Computed values

1. hexagonal Nb<sub>2</sub>VN<sub>3</sub> [P-6m2]: PBE unit-cell edge length a 2.901 Å, cell parameter along the c axis 8.413 Å, theoretical density 7.549 g/cm^3, average nearest-neighbor distance 2.169 Å
2. GaS, sheet: PBEsol ΔE<sub>f</sub> -0.64 eV/atom
3. HfNbN2 [P-6m2]: PBEsol mean density of states in a window of roughly ±0.2 eV centred on E<sub>F</sub> 0.335 states/eV per atom, mean carrier speed at the Fermi energy 4.728 10⁵ m/s, modulus of rigidity (Hill average) 177.2 GPa, aggregate Young's modulus Y (VRH) 445.6 GPa, elastic constant C<sub>11</sub> 560.6 GPa, elastic constant C<sub>12</sub> 188.1 GPa
4. Al2BiSe4 [P4/nnc], on the lattice of Ga2BiSe4: LDA orientationally averaged effective hole mass (harmonic average) 0.683 m₀
5. Mg2SnSiN4 [C2]: SevenNet-l3i5 (machine-learned potential) ΔE<sub>f</sub> -0.76 eV/atom
6. Nb3MoCo12 [P4/mmm]: r2SCAN mean density of states in a window of roughly ±0.4 eV centred on E<sub>F</sub> 0.834 states/eV per atom
7. rhombohedral Zr<sub>5</sub>CN<sub>4</sub> [R-3m]: PET-MAD-S 1.6 (machine-learned potential) modulus of rigidity (Hill average) 142.3 GPa, aggregate Young's modulus Y (VRH) 349.3 GPa, elastic constant C<sub>11</sub> 395.8 GPa, elastic constant C<sub>12</sub> 111.5 GPa, elastic constant C<sub>13</sub> 136.4 GPa, elastic constant C<sub>33</sub> 362.8 GPa
8. 4H-silicon carbide, -2.4% isotropic strain within the (0001) plane: PBEsol orientationally averaged effective hole mass (harmonic average) 0.740 m₀, strain energy per atom 22.42 meV per atom, average in-plane stress (tensile positive) -15.40 GPa; vs lab value: unstrained SiC (4H, P63mc): hole mass 1 m_e (300 K)
9. rhombohedral TiAl<sub>2</sub>NbCo<sub>8</sub> [R3m]: r2SCAN (remark: doubtful) mean density of states in a window of roughly ±0.4 eV centred on E<sub>F</sub> 0.972 states/eV per atom, spin polarisation in the vicinity of the Fermi level -30.74 %, largest local magnetic moment (spin contribution) 1.681 Bohr magnetons
10. PdTaNbS<sub>6</sub>, isolated sheet: PBEsol workfunction 5.58 eV
11. B20 cobalt monosilicide [P2<sub>1</sub>3]: B3LYP calculated E<sub>g</sub>^dir 0.614 eV
12. cubic HfNF [F-43m]: PBEsol static dielectric constant κ 28.4
13. Sr2BiTaO6 [I4/m]: SevenNet-l3i5 (machine-learned potential) lowest q = 0 optical phonon frequency ν<sub>opt</sub> (minus sign if imaginary) -127.2 cm^-1
14. monoclinic TaW<sub>3</sub>GeSi<sub>7</sub> [Cm], +4.5% strain applied along the [010] axis: PET-OMAD-S (machine-learned potential) mean atomic volume 14.2 Å^3/atom
15. monoclinic In<sub>5</sub>BP<sub>6</sub> [Cm]: PBEsol orientationally averaged effective hole mass (harmonic average) 0.181 m₀, modulus of rigidity (Hill average) 38.48 GPa, aggregate Young's modulus Y (VRH) 98.60 GPa
16. monoclinic Si<sub>2</sub>GeO<sub>6</sub> [C2], -3% biaxial strain parallel to (001), zero out-of-plane strain: vdW-DF2 strain energy per atom 9.075 meV per atom, average in-plane stress (tensile positive) -3.931 GPa
17. hexagonal WReS<sub>4</sub> [P-6m2], with the lattice vectors of WReSe<sub>4</sub>: rSCAN mean density of states in a window of roughly ±0.2 eV centred on E<sub>F</sub> 0.386 states/eV per atom
18. trigonal MgHgSeTe [P3m1]: PBEsol ΔE<sub>f</sub> -0.55 eV/atom
19. rhombohedral InVC<sub>2</sub> [R3m], +4.5% biaxial strain parallel to (11-20), zero out-of-plane strain: PBEsol calculated E<sub>g</sub>^dir 1.045 eV
20. trigonal Zn<sub>4</sub>Se<sub>3</sub>Te [P3m1]: SevenNet-0 (machine-learned potential) elastic constant C<sub>44</sub> 16.00 GPa, ν<sub>H</sub> 0.342, polycrystalline P-wave velocity 3.848 km s⁻¹, transverse acoustic velocity v<sub>T</sub> in polycrystalline form 1.885 km s⁻¹, Debye characteristic temperature from elastic data 215.3 K
21. PbZrO3 [I4/m]: PBE CBM effective mass 0.42 m₀
22. monoclinic Cu<sub>2</sub>SnS<sub>3</sub> (dicopper tin trisulfide) [Cm], Imm2 atomic arrangement: LAK calculated bandgap energy 0.00 eV
23. rhombohedral Al<sub>4</sub>HfTiC<sub>5</sub> [R3m]: MACE-MPA-0 (machine-learned potential) mean atomic volume 11.5 Å^3/atom
24. Hf<sub>2</sub>ZrS<sub>6</sub>, isolated sheet: PBEsol CBM depth below vacuum 5.27 eV